DFT results

Q: What does DFT (PBEsol) give for InGa2AlSb3As (space group P1, no. 1) (remark: doubtful: the gap is so narrow that the bands may be inverted)?
A: The electron effective mass m* is 0.02 m₀.

Q: What does DFT-LDA give for BeScAlSe4 (space group I-4, no. 82)?
A: The electron effective mass m* is 0.85 m₀.

Task: estimate the hybrid DFT (HSE06) result for In5ScN6 (space group P31m, no. 157).
Answer: electron effective mass m* 0.18 m₀

Task: estimate the TASK result for InAl5As3Sb3 (space group P3m1).
Answer: electron effective mass m* 0.15 m₀

Task: estimate the DFT (PBEsol) result for K4PtP2S8 (space group P-1, no. 2).
Answer: electron effective mass m* 1.48 m₀

Q: What does DFT (r2SCAN) give for InAlPSb (space group P222_1, no. 17)?
A: The electron effective mass m* is 0.13 m₀.

Task: estimate the DFT-LDA result for CaSn2Br6 (space group R-3m, no. 166).
Answer: electron effective mass m* 0.38 m₀

Task: estimate the DFT (r2SCAN) result for NaInSiO4 (space group I-4, no. 82).
Answer: electron effective mass m* 0.48 m₀

Q: What does r2SCAN+D3(BJ) give for Li2InYSe4 (space group P2/m)?
A: The electron effective mass m* is 0.40 m₀.

Q: What does DFT (PBEsol) give for Ag2Al2SSe3 (space group C2, no. 5)?
A: The electron effective mass m* is 0.15 m₀.

Task: estimate the DFT (PBEsol) result for TiSiO4 (space group C2221) (remark: doubtful).
Answer: electron effective mass m* 3.60 m₀

Q: What does DFT (r2SCAN) give for NiSc2SiO6 (space group R-3, no. 148) (remark: doubtful)?
A: The electron effective mass m* is 4.72 m₀.